Simulation summary

| Formula | Space group | Case | Theory | Result |
|---|---|---|---|---|
| rhombohedral BTO | - | uniaxial strain ε = -2.4% along [1-100] | PBE | average strain perpendicular to the loading direction 0.902 % |
| InAl2P3 | I-4m2 | same cell size and shape as InAl2As3 | LDA | bulk modulus K 50 GPa |